Calculated properties

r2SCAN predicts that a neutral K vacancy (next to 6 I) in K5AuI4 (space group I4/mmm) (30-atom cell) has a cell spin magnetic moment of 1 μB and a maximum local spin moment of 0.312 μB. r2SCAN+rVV10 predicts that the (001) surface plane of Sr2SnS3 (space group C2/c, No. 15) (11.9 Å thick layer) has a specific surface energy of 0.6 J/m2. optB86b-vdW predicts that Mo3P (space group I-42m, No. 121) has a DOS within ~0.4 eV of E_F of 0.713 states/eV per atom. r2SCAN+rVV10 gives CaZnGe (space group P63/mmc, No. 194) a DOS within ~0.2 eV of E_F of 0.188 states/eV per atom.